DFT results

LAK run on β1-Cu3Al (space group Fm-3m) (remark: not checked against measurements; the lattice has imaginary phonons at 295 K in one or more functionals) finished: AFS (sum of spin-up and spin-down) = 42.5 Å⁻², average carrier speed at the Fermi level = 12.4 ×10⁵ m/s, N(EF) = 0.257 states/(eV atom)
TASK run on PtCd (space group P4/mmm) (remark: not checked against measurements) finished: AFS (sum of spin-up and spin-down) = 26.7 Å⁻², average carrier speed at the Fermi level = 13.2 ×10⁵ m/s, N(EF) = 0.241 states/(eV atom)
RPBE run on MnP-type PdSi (space group Pnma) (remark: not checked against measurements) finished: AFS (sum of spin-up and spin-down) = 21.8 Å⁻², average carrier speed at the Fermi level = 7.68 ×10⁵ m/s, N(EF) = 0.280 states/(eV atom)
r2SCAN meta-GGA run on GaAuLi2 (space group F-43m) (remark: not checked against measurements) finished: AFS (sum of spin-up and spin-down) = 34.1 Å⁻², average carrier speed at the Fermi level = 11.3 ×10⁵ m/s, N(EF) = 0.284 states/(eV atom)
HSE06 hybrid DFT run on Ru2B3 (space group P63/mmc) (remark: not checked against measurements) finished: AFS (sum of spin-up and spin-down) = 20.8 Å⁻², average carrier speed at the Fermi level = 8.59 ×10⁵ m/s, N(EF) = 0.156 states/(eV atom)
TASK run on Ga2InAu2 (space group P63/mmc) (remark: not checked against measurements) finished: AFS (sum of spin-up and spin-down) = 24.7 Å⁻², average carrier speed at the Fermi level = 11.7 ×10⁵ m/s, N(EF) = 0.294 states/(eV atom)
TASK run on HfOsSi (space group P-62m) (remark: not checked against measurements; the lattice has imaginary phonons at 295 K in one or more functionals) finished: AFS (sum of spin-up and spin-down) = 20.3 Å⁻², average carrier speed at the Fermi level = 6.23 ×10⁵ m/s, N(EF) = 0.357 states/(eV atom)
r2SCAN meta-GGA run on Rh3Nb (space group Pm-3m) (remark: not checked against measurements) finished: AFS (sum of spin-up and spin-down) = 32.4 Å⁻², average carrier speed at the Fermi level = 6.41 ×10⁵ m/s, N(EF) = 0.501 states/(eV atom)
r2SCAN meta-GGA run on B2 AuZn (space group Pm-3m) (remark: not checked against measurements; the lattice has imaginary phonons at 295 K in one or more functionals) finished: AFS (sum of spin-up and spin-down) = 36.9 Å⁻², average carrier speed at the Fermi level = 15.8 ×10⁵ m/s, N(EF) = 0.227 states/(eV atom)
LAK run on Ni2LiSi (space group Fm-3m) (remark: not checked against measurements) finished: AFS (sum of spin-up and spin-down) = 48.0 Å⁻², average carrier speed at the Fermi level = 5.95 ×10⁵ m/s, N(EF) = 0.577 states/(eV atom)
TASK run on CsCl-type nickel beryllide (remark: not checked against measurements; the lattice has imaginary phonons at 295 K in one or more functionals) finished: AFS (sum of spin-up and spin-down) = 41.5 Å⁻², average carrier speed at the Fermi level = 6.96 ×10⁵ m/s, N(EF) = 0.598 states/(eV atom)
r2SCAN meta-GGA run on L12 TiIr3 (space group Pm-3m) (remark: not checked against measurements) finished: AFS (sum of spin-up and spin-down) = 38.0 Å⁻², average carrier speed at the Fermi level = 5.92 ×10⁵ m/s, N(EF) = 0.712 states/(eV atom)
GGA-PBEsol run on Pd2LuSi2 (space group I4/mmm) (remark: not checked against measurements) finished: AFS (sum of spin-up and spin-down) = 28.4 Å⁻², average carrier speed at the Fermi level = 6.61 ×10⁵ m/s, N(EF) = 0.453 states/(eV atom)
r2SCAN + SOC run on Re3B (space group Cmcm) (remark: not checked against measurements; the lattice has imaginary phonons at 295 K in one or more functionals) finished: AFS (sum of spin-up and spin-down) = 29.6 Å⁻², average carrier speed at the Fermi level = 4.71 ×10⁵ m/s, N(EF) = 0.579 states/(eV atom)
r2SCAN meta-GGA run on Cd2Lu (space group P6/mmm) (remark: not checked against measurements; the lattice has imaginary phonons at 295 K in one or more functionals) finished: AFS (sum of spin-up and spin-down) = 29.0 Å⁻², average carrier speed at the Fermi level = 8.01 ×10⁵ m/s, N(EF) = 0.576 states/(eV atom)
GGA-PBEsol run on Ni3Sb (space group Pmmn), with the a axis shorter than b (remark: not checked against measurements) finished: AFS (sum of spin-up and spin-down) = 35.1 Å⁻², average carrier speed at the Fermi level = 4.25 ×10⁵ m/s, N(EF) = 0.732 states/(eV atom)
TASK run on Ni2ScAl (space group Fm-3m) (remark: not checked against measurements) finished: AFS (sum of spin-up and spin-down) = 34.0 Å⁻², average carrier speed at the Fermi level = 5.78 ×10⁵ m/s, N(EF) = 0.499 states/(eV atom)
RPBE run on NiAl3 (space group Pnma) (remark: not checked against measurements) finished: AFS (sum of spin-up and spin-down) = 20.2 Å⁻², average carrier speed at the Fermi level = 7.29 ×10⁵ m/s, N(EF) = 0.300 states/(eV atom)
r2SCAN meta-GGA run on SrNi2Ge (space group P63/mmc) (remark: not checked against measurements) finished: AFS (sum of spin-up and spin-down) = 28.4 Å⁻², average carrier speed at the Fermi level = 6.32 ×10⁵ m/s, N(EF) = 0.549 states/(eV atom)
r2SCAN meta-GGA run on CaAl4 (space group I4/mmm) (remark: not checked against measurements) finished: AFS (sum of spin-up and spin-down) = 15.9 Å⁻², average carrier speed at the Fermi level = 8.51 ×10⁵ m/s, N(EF) = 0.275 states/(eV atom)
HSE06 hybrid DFT run on δ-Al3Pd2 (remark: not checked against measurements) finished: AFS (sum of spin-up and spin-down) = 21.3 Å⁻², average carrier speed at the Fermi level = 11.6 ×10⁵ m/s, N(EF) = 0.198 states/(eV atom)
TASK run on In3Mg (space group Pm-3m) (remark: not checked against measurements) finished: AFS (sum of spin-up and spin-down) = 29.8 Å⁻², average carrier speed at the Fermi level = 15.8 ×10⁵ m/s, N(EF) = 0.308 states/(eV atom)
TASK run on AlNb2C MAX phase (remark: not checked against measurements) finished: AFS (sum of spin-up and spin-down) = 22.8 Å⁻², average carrier speed at the Fermi level = 6.60 ×10⁵ m/s, N(EF) = 0.361 states/(eV atom)
r2SCAN meta-GGA run on Cu2CaSi2 (space group I4/mmm) (remark: not checked against measurements) finished: AFS (sum of spin-up and spin-down) = 24.8 Å⁻², average carrier speed at the Fermi level = 8.81 ×10⁵ m/s, N(EF) = 0.287 states/(eV atom)
r2SCAN meta-GGA run on L12 Rh3Ta (space group Pm-3m) (remark: not checked against measurements) finished: AFS (sum of spin-up and spin-down) = 30.6 Å⁻², average carrier speed at the Fermi level = 6.48 ×10⁵ m/s, N(EF) = 0.465 states/(eV atom)
LAK run on Ag2SrGe2 (space group I4/mmm) (remark: not checked against measurements) finished: AFS (sum of spin-up and spin-down) = 18.7 Å⁻², average carrier speed at the Fermi level = 9.11 ×10⁵ m/s, N(EF) = 0.279 states/(eV atom)
RPBE run on SrCu2Ga (space group R-3m) (remark: not checked against measurements) finished: AFS (sum of spin-up and spin-down) = 25.5 Å⁻², average carrier speed at the Fermi level = 8.03 ×10⁵ m/s, N(EF) = 0.540 states/(eV atom)
r2SCAN + SOC run on Rh2CaGe2 (space group I4/mmm) (remark: not checked against measurements) finished: AFS (sum of spin-up and spin-down) = 16.6 Å⁻², average carrier speed at the Fermi level = 7.09 ×10⁵ m/s, N(EF) = 0.273 states/(eV atom)
GGA-PBEsol run on β-Pd3Mg (space group Pm-3m) (remark: not checked against measurements) finished: AFS (sum of spin-up and spin-down) = 40.5 Å⁻², average carrier speed at the Fermi level = 5.55 ×10⁵ m/s, N(EF) = 1.05 states/(eV atom)
TASK run on MoAl5 (space group R-3c) (remark: not checked against measurements) finished: AFS (sum of spin-up and spin-down) = 14.3 Å⁻², average carrier speed at the Fermi level = 7.26 ×10⁵ m/s, N(EF) = 0.233 states/(eV atom)
r2SCAN meta-GGA run on body-centered cubic vanadium (remark: not checked against measurements) finished: AFS (sum of spin-up and spin-down) = 86.8 Å⁻², average carrier speed at the Fermi level = 4.84 ×10⁵ m/s, N(EF) = 1.67 states/(eV atom)
RPBE run on Al3Os2 (space group I4/mmm) (remark: not checked against measurements) finished: AFS (sum of spin-up and spin-down) = 19.2 Å⁻², average carrier speed at the Fermi level = 5.76 ×10⁵ m/s, N(EF) = 0.348 states/(eV atom)